Computed values

Within r²SCAN+U, triclinic Ti₃Al₂O₅ (space group #2) is found to have a maximum local magnetic moment of 0.91 μ_B and a μ0M of 0.00 T.

hexagonal GaSc₂N₃ (space group #186) was studied in r2SCAN meta-GGA, where its E_form equals -1.51 eV atom⁻¹.

Within HSE06+D3, monoclinic HfNiBi₂O₆ (space group #14) is found to have a theoretical band gap Eg of 4.06 eV.

Within r2SCAN meta-GGA, the (010) surface plane of orthorhombic Ca₂PN₃ (space group #64) is found to have an ionization energy of 2.30 eV.

monoclinic VSnMgCuO₆ (space group #14) was studied in r²SCAN+U, where its total magnetic moment per atom equals 0.00 μ_B/atom.

Within r2SCAN meta-GGA, the (110) surface plane of tetragonal B₂S (space group #141) is found to have a surface energy σ of 1.73 J/m^2.

triclinic CaPd₂O₆Se (space group #2) was studied in r2SCAN meta-GGA, where its E_form equals -1.24 eV atom⁻¹.

KMgSb (space group P4/nmm) (light: 520, lifetime: 1, gap: HSE06, bands: semilocal) was studied in AMSET (on r²SCAN's bands), where its electron mobility in the cell equals 65.7 cm² V⁻¹ s⁻¹ and its hole drift mobility in the PV cell equals 23.9 cm² V⁻¹ s⁻¹.

Within HSE06 hybrid DFT, orthorhombic CoIBr (space group #24) is found to have a theoretical direct band gap of 3.41 eV.

trigonal Al₂MgSe₄ (space group #164) was studied in r2SCAN meta-GGA, where its bulk modulus K equals 26 GPa.

monoclinic RhFeLa₂O₆ (space group #14) was studied in r²SCAN+U, where its total magnetic moment per atom equals 0.00 μ_B/atom.

Within r²SCAN+rVV10, Ga2O2(SeO3) (space group Pbcm) is found to have a total magnetic moment per atom of 0.00 μ_B/atom.

FeIr2B (space group P-6m2) was studied in r2SCAN meta-GGA, where its E_form equals -0.17 eV atom⁻¹.

triclinic FeCu₂F₆ (space group #2) was studied in r²SCAN+U, where its total magnetic moment per atom equals 0.44 μ_B/atom.

GeSi2N4 (space group P-3m1) was studied in r2SCAN meta-GGA, where its volume per atom equals 10.2 A^3/atom.

Within r2SCAN meta-GGA, Gd2Nb2O7 (space group Fd-3m) is found to have an E_form of -3.25 eV atom⁻¹.